We ran rev-vdW-DF2 on r2SCAN+rVV10 geometries on single Ru atom on suspended single-layer 1T-HfS<sub>2</sub> with one V_S in the top face (remark: not checked against measurements; assumes that the spin changes freely) and found that its out-of-plane diffusion barrier across the sheet from the top side, from the landing site is 1.25 eV and its ΔE‡ for upward passage through the sheet, relative to the landing site on the lower face is 1.93 eV.
When an isolated Cu atom on suspended defect-free single-layer 2H-WSe<sub>2</sub>, strained 2% biaxially in tension is calculated with rev-vdW-DF2 on r2SCAN+rVV10 geometries (remark: not checked against measurements), the E<sub>b</sub> for penetration through the sheet, from the landing site is 1.60 eV.
We ran rev-vdW-DF2 on r2SCAN+rVV10 geometries on one Re atom on free-standing pristine monolayer 1H-MoS2 (remark: not checked against measurements; the top is a crossing of two electronic states; a trap on the path costs more to leave; assumes that the spin changes freely) and found that its E<sub>b</sub> for penetration through the sheet, from the landing site is 1.54 eV.
We ran rev-vdW-DF2 on r2SCAN+rVV10 geometries on one zinc atom on a free-standing graphene sheet with a 21.8° tilt boundary of 5- and 7-membered carbon rings (remark: not checked against measurements) and found that its E<sub>b</sub> for penetration through the sheet, from the landing site is 7.17 eV.
When one Cr adatom on free-standing graphene with a V2(H)4 divacancy, i.e. one H bonded to each of the 4 rim atoms is calculated with rev-vdW-DF2 on r2SCAN+rVV10 geometries (remark: not checked against measurements; assumes that the spin changes freely), the E<sub>b</sub> for penetration through the sheet, from the landing site is 0.23 eV.
We ran HSE06+rVV10 on r2SCAN+rVV10 geometries on one Fe atom on free-standing monolayer h-BN with a 21.8° tilt boundary of pentagons and heptagons, with B-B bonds (remark: not checked against measurements; assumes that the spin changes freely) and found that its out-of-plane diffusion barrier across the sheet from the top side, from the landing site is 2.36 eV and its ΔE‡ for upward passage through the sheet, relative to the landing site on the lower face is 2.21 eV.
We ran rev-vdW-DF2 on one Cr atom on free-standing monolayer 1H-TaS2 with one Ta vacancy (remark: not checked against measurements; the atom falls into the opening, which then holds it; leaving the opening costs more) and found that its E<sub>b</sub> for penetration through the sheet, from the landing site is 0.00 eV.
When one Ti atom on unsupported monolayer 1H-MoS<sub>2</sub> with a 21.8° tilt boundary of pentagon-heptagon pairs, Mo-Mo bonded is calculated with rev-vdW-DF2 on r2SCAN+rVV10 geometries (remark: not checked against measurements; assumes that the spin changes freely; leaving the opening costs more), the E<sub>b</sub> for penetration through the sheet, from the landing site is 1.04 eV.
We ran RPBE on rev-vdW-DF2 geometries on one Pd atom on free-standing monolayer 1H-NbS2 with two S vacancies, one in each face and as close as they can be (remark: not checked against measurements) and found that its E<sub>b</sub> for penetration through the sheet, from the landing site is 1.59 eV.
We ran r2SCAN+rVV10 on single palladium adatom on suspended monolayer MoTe<sub>2</sub> (1H polytype) without defects (remark: not checked against measurements) and found that its E<sub>b</sub> for penetration through the sheet, from the landing site is 1.03 eV.
When one vanadium atom on an unsupported 1H-MoS<sub>2</sub> monolayer with two neighbouring sulfur vacancies on the upper side is calculated with r2SCAN+rVV10 (remark: not checked against measurements; from below, a trap on the path costs more to leave), the out-of-plane diffusion barrier across the sheet from the top side, from the landing site is 2.59 eV and the ΔE‡ for upward passage through the sheet, relative to the landing site on the lower face is 1.27 eV.
We ran r2SCAN+rVV10 on a lone Sn atom on free-standing graphene with a triangular tetravacancy (central C and its three neighbours missing) singly H-terminated at its 6 rim sites (remark: not checked against measurements) and found that its E<sub>b</sub> for penetration through the sheet, from the landing site is 1.52 eV.
We ran rev-vdW-DF2 on r2SCAN+rVV10 geometries on lone nickel adatom on suspended monolayer 1H-MoSe<sub>2</sub> with one oxygen dopant replacing an Se atom of the upper face (remark: not checked against measurements; the path crosses beside the opening; a trap on the path costs more to leave) and found that its out-of-plane diffusion barrier across the sheet from the top side, from the landing site is 0.92 eV and its ΔE‡ for upward passage through the sheet, relative to the landing site on the lower face is 1.24 eV.
When one ruthenium atom on an unsupported 1H-WS<sub>2</sub> monolayer with two neighbouring sulfur vacancies on the upper side is calculated with RPBE on r2SCAN+rVV10 geometries (remark: not checked against measurements; assumes that the spin changes freely), the out-of-plane diffusion barrier across the sheet from the top side, from the landing site is 3.69 eV and the ΔE‡ for upward passage through the sheet, relative to the landing site on the lower face is 1.57 eV.
We ran HSE06+rVV10 on r2SCAN+rVV10 geometries on one Pt atom on substrate-free graphene with a complex of one C vacancy and 3 N substitutionals on its rim sites (remark: not checked against measurements; assumes that the spin changes freely) and found that its E<sub>b</sub> for penetration through the sheet, from the landing site is 2.29 eV.
We ran rev-vdW-DF2 on r2SCAN+rVV10 geometries on single Ag atom on defective monolayer h-BN (divacancy, free-standing) (remark: not checked against measurements; leaving the opening costs more) and found that its E<sub>b</sub> for penetration through the sheet, from the landing site is 0.16 eV.